Calculated properties

According to r2SCAN+rVV10, BaLa4Sb5 (Immm) has an occupation n_5p per Ba atom of 6.0, an occupied Ba 5p band center relative to the Fermi level of -12.56 eV, an occupation n_5d per La atom of 2.0, an occupation n_4f per La atom of 0.1, an occupied La 4f band center relative to the Fermi level of -0.70 eV and an occupation n_5s per Sb atom of 1.6.
At the r2SCAN meta-GGA level, Ga1 In2 Mg6 (C2/m, no. 12) shows an occupation n_5s per In atom of 1.7, an occupied In 5s band center relative to the Fermi level of -5.53 eV, an occupation n_5p per In atom of 3.2, an occupied In 5p band center relative to the Fermi level of -2.72 eV, an occupation n_4s per Ga atom of 1.7 and an occupied Ga 4s band center relative to the Fermi level of -5.87 eV.
According to r2SCAN meta-GGA, ZrTi2GaC (P4/mmm) has an occupation n_4p per Ga atom of 2.6, an occupied Ga 4p band center relative to the Fermi level of -2.34 eV, an occupation n_2p per C atom of 3.4 and an occupied C 2p band center relative to the Fermi level of -3.70 eV.
According to r2SCAN meta-GGA, Ge1 Rh4 Sc3 (P4/mmm, no. 123) has an occupation n_4p per Ge atom of 2.9 and an occupied Ge 4p band center relative to the Fermi level of -4.24 eV.
According to r2SCAN meta-GGA, Ag1 O5 Te1 V1 (P2₁/c, no. 14) has an occupation n_4d per Ag atom of 9.9, a normalized first moment of the occupied Ag 4d projected density of states about the VBM of -1.13 eV, an occupation n_3d per V atom of 3.0, a normalized first moment of the occupied V 3d projected density of states about the VBM of -3.81 eV, an occupation n_5s per Te atom of 1.4 and a normalized first moment of the occupied Te 5s projected density of states about the VBM of -8.67 eV.
At the r2SCAN meta-GGA level, CaPd2B (P6222) shows an occupation n_4d per Pd atom of 9.3, an occupied Pd 4d band center relative to the Fermi level of -3.43 eV, an occupation n_2p per B atom of 2.5 and an occupied B 2p band center relative to the Fermi level of -3.43 eV.
According to r2SCAN meta-GGA, YbAl2Si2O8 (P-3c1) has an occupation n_3p per Si atom of 0.9, an occupied Si 3p band center relative to the Fermi level of -9.53 eV, an occupation n_2p per O atom of 5.0 and an occupied O 2p band center relative to the Fermi level of -7.85 eV.
At the r2SCAN+rVV10 level, Hg1 Po1 Rb2 (Fm3̄m, no. 225) shows an occupation n_4p per Rb atom of 6.0, a normalized first moment of the occupied Rb 4p projected density of states about the VBM of -11.13 eV, an occupation n_5d per Hg atom of 10, a normalized first moment of the occupied Hg 5d projected density of states about the VBM of -6.37 eV, an occupation n_6p per Po atom of 5.3 and a normalized first moment of the occupied Po 6p projected density of states about the VBM of -0.46 eV.
At the r2SCAN meta-GGA level, Au8 Ga2 In1 (C2/m, no. 12) shows an occupation n_5d per Au atom of 9.7, an occupied Au 5d band center relative to the Fermi level of -4.82 eV, an occupation n_5s per In atom of 1.4, an occupied In 5s band center relative to the Fermi level of -5.88 eV, an occupation n_5p per In atom of 2.3 and an occupied In 5p band center relative to the Fermi level of -3.95 eV.
According to r2SCAN meta-GGA, Ba2PdPt3Ge4 (P-4m2) has an occupation n_4s per Ge atom of 1.6, an occupied Ge 4s band center relative to the Fermi level of -8.62 eV, an occupation n_4p per Ge atom of 3.0 and an occupied Ge 4p band center relative to the Fermi level of -3.26 eV.
According to r2SCAN+rVV10, KYCdCl6 (P-31c) has an occupation n_3p per K atom of 6.0, a normalized first moment of the occupied K 3p projected density of states about the VBM of -10.81 eV, an occupation n_4d per Y atom of 1.6, an occupation n_4d per Cd atom of 10, a normalized first moment of the occupied Cd 4d projected density of states about the VBM of -6.13 eV and an occupation n_3p per Cl atom of 5.6.
At the r2SCAN+rVV10 level, Be1 K1 Lu1 Se3 (Cmcm, no. 63) shows an occupation n_3p per K atom of 6.0, a normalized first moment of the occupied K 3p projected density of states about the VBM of -13.41 eV, an occupation n_5d per Lu atom of 1.9, an occupation n_4f per Lu atom of 14, a normalized first moment of the occupied Lu 4f projected density of states about the VBM of -4.17 eV and an occupation n_4p per Se atom of 4.7.